Calculated properties

r²SCAN predicts that the LaPd$_5$Hg$_2$ (114) surface (I4/mmm, tetragonal) has a work function of 3.93 eV.
r²SCAN predicts that the (211) surface of W2B (I4/mcm) has a work function of 4.80 eV.
r²SCAN gives the (0001) surface of Ca3Sc8In3S16 (R-3m) a work function of 3.55 eV.
r2SCAN+rVV10 gives the LaCo$_2$B$_2$C (001) surface (I4/mmm, tetragonal) a work function of 1.91 eV.
r²SCAN gives the RhCuAl$_2$ (110) surface (Fm$\bar{3}$m, cubic) a work function of 4.80 eV.
r²SCAN predicts that the SrCu$_2$Al$_2$ (105) surface (I4/mmm, tetragonal) has a work function of 3.26 eV.
r²SCAN gives the Zr$_2$Au$_3$Al$_4$ (110) surface (Cmce, orthorhombic) a work function of 4.34 eV.
r²SCAN gives the Zr$_3$Ag$_2$Zn$_2$ (110) surface (I4/mmm, tetragonal) a work function of 4.24 eV.
r2SCAN+rVV10 gives the Os$_3$AsP$_5$ (310) surface (Pmn2$_1$, orthorhombic) a work function of 5.11 eV.
r²SCAN gives the (110) surface of Fe2ZrSi (Fm-3m) (no spin) a work function of 4.03 eV.
r²SCAN predicts that the AlTaN$_2$ (10$\bar{1}$0) surface (P6$_3$/mmc, hexagonal) has a work function of 3.92 eV.
r²SCAN gives the FeCo$_2$B (001) surface (Pnma, orthorhombic) a work function of 4.57 eV.